Simulation summary

MgNbCo2 in Fm-3m / HSE06 / DOS within ~0.2 eV of EF 0.589 states/eV per atom / spin polarization P close to the Fermi level -7.01 % / highest spin moment of any atom 1.673 μ_B
MgPd2As in Cmcm, (100) surface plane, film 8.3 angstroms in thickness / mBEEF / DOS within ~0.2 eV of EF 0.376 states/eV per atom
BaMg2AuSi in I4mm / r²SCAN+rVV10 / DOS within ~0.2 eV of EF 0.380 states/eV per atom
Au3Al2 in R-3m, (10-11) surface plane, film 10.5 angstroms in thickness / OFR2 / DOS within ~0.2 eV of EF 0.374 states/eV per atom
Ti3MoPt in Cmcm, (001) surface plane, film 6.6 angstroms in thickness / r²SCAN+SOC / DOS within ~0.2 eV of EF 0.856 states/eV per atom
Fe2Co3 in R-3m, (0001) surface plane, film 10.1 angstroms in thickness / r²SCAN (remark: not the ground state) / DOS within ~0.2 eV of EF 0.919 states/eV per atom / spin polarization P close to the Fermi level -70.91 % / highest spin moment of any atom 2.864 μ_B
RbMnSe2 in I-4m2, (100) surface plane, film 7.9 angstroms in thickness / vdW-DF-cx / DOS within ~0.2 eV of EF 0.482 states/eV per atom / spin polarization P close to the Fermi level 92.50 % / highest spin moment of any atom 3.872 μ_B
GaB2As2Sb in Imm2 / r²SCAN-L / DOS within ~0.2 eV of EF 0.064 states/eV per atom
Co2Si3 in P-3m1, (0001) surface plane, film 18.5 angstroms in thickness / HLE17 / DOS within ~0.2 eV of EF 0.313 states/eV per atom / spin polarization P close to the Fermi level 21.56 % / highest spin moment of any atom 0.589 μ_B
PtNb2Se6 in C2/m / rVV10 / DOS within ~0.2 eV of EF 0.205 states/eV per atom
V3PtN in C2/m / PBEsol / DOS within ~0.2 eV of EF 0.834 states/eV per atom
RuRh2Pd in P4/mmm, (110) surface, 7.6 Å film / optB88-vdW / DOS within ~0.2 eV of EF 1.357 states/eV per atom
YPd2Au8, slab model of the (100) surface, thickness ≈ 7 Å, indices referred to the ordered cell, Cu substituted for the outermost Au / MVS (remark: doubtful) / DOS within ~0.2 eV of EF 0.406 states/eV per atom
SrNi2Ge in R-3m, (11-20) surface plane, film 8.2 angstroms in thickness / HSE06 / DOS within ~0.2 eV of EF 0.556 states/eV per atom
ScPd2Sn in P6_3/mmc, (10-10) surface plane, film 11.6 angstroms in thickness / MS0 (remark: doubtful) / DOS within ~0.2 eV of EF 0.502 states/eV per atom
Rh3Ni7 in C2/m / PBEsol / DOS within ~0.2 eV of EF 1.651 states/eV per atom / spin polarization P close to the Fermi level -36.22 % / G_VRH 105.8 GPa / Young's modulus E in the Hill approximation 275.6 GPa / highest spin moment of any atom 0.691 μ_B / Poisson's ratio (Voigt–Reuss–Hill average) 0.303
Cu3Al in P3m1, (11-20) surface plane, film 6.6 angstroms in thickness / HISS / DOS within ~0.2 eV of EF 0.166 states/eV per atom
Ta4WRu in P4/mmm, (110) surface plane, film 9.0 angstroms in thickness / r²SCAN+SOC / DOS within ~0.2 eV of EF 0.767 states/eV per atom
Ag5Sn in Cmmm, (100) surface plane, film 8.4 angstroms in thickness / r²SCAN / DOS within ~0.2 eV of EF 0.277 states/eV per atom
Zr3RhNi2Ga3 in P-62m, (10-10) surface, 17.9 Å film / PBEsol / DOS within ~0.2 eV of EF 0.737 states/eV per atom
Hf2Ru in P4/mmm, (110) surface plane, film 9.1 angstroms in thickness / vdW-DF-cx / DOS within ~0.2 eV of EF 0.729 states/eV per atom
SrPtAs in P-6m2 / PBEsol / DOS within ~0.2 eV of EF 0.490 states/eV per atom / mean magnitude of the group velocity on the Fermi surface 5.916 10⁵ m/s
ZrCl in P-3m1, two-dimensional structure, 2 monolayers / r²SCAN+SOC / DOS within ~0.2 eV of EF 0.541 states/eV per atom
Y4PdZn2Al in R-3m, (10-10) surface plane, film 7.2 angstroms in thickness / HSEsol / DOS within ~0.2 eV of EF 0.687 states/eV per atom